Calculated properties

compound  system  functional  remark  result
a-HfO₂ with an OH site density of 6.7 sites/nm²  reaction BCl3 → BCl2* + Cl*, 10 Pa gas pressure, 1.19 nm² cell  transition-state theory on r2SCAN+rVV10  this method missed its lab check on sticking probabilities; includes a surface proton's move; one patch of a glass that a learned potential made; other bonds change too; the product can fall back, so it assumes a further step that takes 1 s  base-10 logarithm of the per-site net rate in s⁻¹ at 150 °C, assuming no competing reactions -0.4; base-10 logarithm of the per-site net rate in s⁻¹ at 250 °C, assuming no competing reactions -0.2; base-10 logarithm of the per-site net rate in s⁻¹ at 350 °C, assuming no competing reactions -0.1; base-10 logarithm of the per-site net rate in s⁻¹ at 450 °C, assuming no competing reactions 0.0
amorphous-phase InGaZnO₄  O atom (bonded to 2 In and 2 Zn; 3.53 Å from the defect) at interstitial H (charge +1; as a hydroxyl; nearest metals In at 2.6 Å, Ga at 2.7 Å, Zn at 2.7 Å, Zn at 2.8 Å and Ga at 3.0 Å)  LAK on r2SCAN geometries  such values missed their lab check; a learned potential made the glass  oxygen-17 quadrupolar coupling C_Q 1.66 MHz